DFT results

| formula | space group | case | functional | remark | result |
|---|---|---|---|---|---|
| α-quartz SiO2 | P3221 | Tc on Si's site, charge +2, spin 1/2, about C2 symmetry, nucleus: O with 2 Si at 1.58 to 1.63 Å, 4.1 Å from the atom with the most spin, mean of 2 alike | r2SCAN on HSE06 geometries | in a test radical the isotropic part was over 25% off the all-electron value | isotropic ¹⁷O HFCC -1.17 MHz; ¹⁷O dipolar hyperfine coupling T (A∥ = a_iso + 2T) -0.98 MHz |
| ferroelectric orthorhombic HfO2 | - | Si_Hf center, charge +1, spin 1/2, about C1 symmetry, nucleus: O with 1 Si at 1.87 Å and 2 Hf at 2.10 to 2.23 Å, 2.23 Å from the atom with the most spin | PBEsol on HSE06 geometries | the electron may be partly the host's own | isotropic ¹⁷O HFCC -35.6 MHz; ¹⁷O dipolar hyperfine coupling T (A∥ = a_iso + 2T) -45.4 MHz; ¹⁷O quadrupole coupling constant -3.36 MHz; spin density integrated over the atom's Voronoi cell 0.285 electrons |
| theta-Al2O3 | C2/m | vacancy of Al, charge +1, spin 1, on the Al site with 4 O at a mean 1.77 Å, about C1 symmetry, nucleus: O with 3 Al at 1.76 to 1.84 Å, 7.72 Å from the atom with the most spin | HSE06 hybrid DFT | the state is in doubt | isotropic ¹⁷O HFCC -2.98 MHz; ¹⁷O dipolar hyperfine coupling T (A∥ = a_iso + 2T) -1.98 MHz; ¹⁷O quadrupole coupling constant 4.13 MHz; EFG asymmetry parameter η 0.21; spin density integrated over the atom's Voronoi cell 0.020 electrons; net s-electron spin within the atom's projector augmented-wave sphere 0.001 electrons |
| monoclinic O2Zr | - | (V_O–V_Zr) defect complex, charge -3, spin 1/2, on the O site with 3 Zr at a mean 2.09 Å, about C1 symmetry, nucleus: O with 4 Zr at 2.11 to 2.30 Å, 2.11 Å from the atom with the most spin | HSE06 hybrid DFT | - | isotropic ¹⁷O HFCC -3.48 MHz; ¹⁷O dipolar hyperfine coupling T (A∥ = a_iso + 2T) -1.86 MHz; ¹⁷O quadrupole coupling constant -0.86 MHz; EFG asymmetry parameter η 0.71; spin density integrated over the atom's Voronoi cell 0.013 electrons; net p-electron spin within the atom's projector augmented-wave sphere 0.005 electrons |
| InGaZnO4 | P2/m | Sn on Ga's site next to a vacancy of Ga, Ga and Zn ordered in rows, charge -1, spin 1/2, about C1 symmetry, nucleus: O with 2 Ga at 1.88 to 2.21 Å and 2 Zn at 1.98 to 1.99 Å, 2.55 Å from the atom with the most spin | PBEsol on HSE06 geometries | this charge is never the stable one | isotropic ¹⁷O HFCC -13.5 MHz; ¹⁷O dipolar hyperfine coupling T (A∥ = a_iso + 2T) -13.0 MHz; spin density integrated over the atom's Voronoi cell 0.079 electrons |